DFT results

## (21-31)-oriented Ca3 O6 Ta1 surface (space group R-3)
r2SCAN results
γ_surf: 0.67 J/m^2